Q: What does PBE+D3(BJ) give for AlPS2Te2 in C2 (+3% biaxial strain in the (001) plane, other dimensions held)?
A: The elastic strain energy is 4.240 meV per atom and the average in-plane normal stress (+ tensile, − compressive) is 0.784 GPa.